Calculated properties

According to r2SCAN shifted to the HSE06 gap, In2Li2GeS6 in Cc has a static index of refraction (electronic only) of 2.22, a high-frequency relative permittivity of 4.91, a refractive index at 589 nm of 2.31, an optical birefringence (λ → ∞) of 0.042, a birefringence at a wavelength of 589 nm of 0.051 and a V_d of 17.